First-principles data

With PBE+U, we obtain for lanthanum iron oxide perovskite (Pnma) (remark: in its own antiferromagnetic order) a magnetic moment per atom of 0.00 μB per atom. Experiment gives it a saturation moment per atom of 0.0088 μB (orthorhombic perovskite, single crystal, in a saturating field, weak ferromagnetic moment of canted antiferromagnet, bulk). Calculations on alpha-samarium metal with BLYP (remark: 4f moments left out) yield a magnetic moment per atom of 0.00 μB per atom. With BEEF-vdW, we obtain for CsCl-type RuGa a magnetic moment per atom of 0.00 μB per atom. With revPBE+D3, we obtain for FeV2O4 (Fd-3m) (remark: D3 may have made this false) a magnetic moment per atom of 0.00 μB per atom. Experimentally, FeV2O4 (Fd-3m) has a saturation moment per atom of 0.151 μB (spinel). With PBE, we obtain for hcp Dy (P63/mmc) (remark: 4f moments left out) a magnetic moment per atom of 0.00 μB per atom. As measured, it has a saturation moment per atom of 10.2 μB (extrapolated to 0 K). Calculations on BaGd2ZnO5 (Pnma) with revPBE+D3 yield a magnetic moment per atom of 0.00 μB per atom. With RPBE, we obtain for VCo3 (P6_3/mmc) a magnetic moment per atom of 0.46 μB per atom. With vdW-DF3-opt2, we obtain for NbMn2 Laves phase (remark: in its own antiferromagnetic order) a magnetic moment per atom of 0.00 μB per atom.